DFT results

Co5Pt4 (space group I4/mmm) | DFT-PBEsol | transverse wave speed cT in a polycrystalline solid 2.685 km/s | Debye temperature ΘD from the average sound velocity 383.1 K
La2Cu2Al3Ga3 (space group C2) | SG4 | formation energy from the elements -0.57 eV per atom
GaIn5P2Sb4 (space group Pmm2, orthorhombic), cadmium substituting for indium (CdIn) (site 4 of 5), 1 in 10 | DFT (LDA) (remark: doubtful) | total magnetization of the cell 0.000 Bohr magnetons | largest on-site spin moment 0.000 Bohr magnetons
Pt5AlSi (space group P4/mmm) | SCAN | density of states N(E) averaged over approximately EF ± 0.4 eV 0.394 states/eV per atom